Computed values

RPBE predicts that diffusion of the pair of substitutional Sb and a vacancy on Si sites along the Σ11 (113)[1-10] symmetric tilt grain boundary in fluorite CoSi2 (remark: not checked against measurements) has a segregation energy from the same defect in bulk CoSi2 (negative if bound) of -2.18 eV.
r2SCAN meta-GGA gives diffusion of the interstitial H along the coincidence interface of Si-terminated CoSi2(111) with N-terminated wurtzite AlN(000-1) (periodic interface cell with 9:13 surface cells, 13.9° between the lattices, AlN strain 0.7% × 0.7%) (remark: this method missed its lab check; an idealized interface) a segregation energy from the same defect in bulk CoSi2 (negative if bound) of -1.02 eV.
GGA-PBEsol gives diffusion of the interstitial C along the coincidence interface of Si-terminated CoSi2(111) with Si-terminated 3C-SiC(111) (periodic interface cell with 9:13 surface cells, 13.9° between the lattices, SiC strain 1.5% × 1.5%) (remark: the same calculation in r2SCAN missed its lab check; an idealized interface; the defect's lowest form includes an antisite, and might come apart; some host atoms leave their sites in the lowest form) a segregation energy from the same defect in bulk CoSi2 (negative if bound) of -1.68 eV.